| Compound | Space group | Case | Method | Electron affinity [eV] |
|---|---|---|---|---|
| LaCuO3 | No. 14 | (100) surface plane, 12.8-Å-thick slab | HISS | 2.5 |